According to MACE-MPA-0 (machine-learned potential), the Cu<sub>Au</sub> defect in tetragonal Au1 Ca1 Ga6 (P4/mmm) (sublattice concentration 1/4) has a substitutional energy of 0.35 eV.
At the PBEsol level, the Rh<sub>Ti</sub> defect in D019 Ti<sub>3</sub>Al (sublattice concentration 1/18) shows a substitutional energy of -0.58 eV.
At the PET-OMat-S (machine-learned potential) level, the Sb<sub>Mg</sub> defect in zinc-blende MgSe (F-43m) (sublattice concentration 1/27) shows a substitutional energy of 3.61 eV.
At the r²SCAN level, the Sr<sub>Ba</sub> defect in cubic BaSi<sub>2</sub> (sublattice concentration 1/8) shows a substitutional energy of 0.06 eV.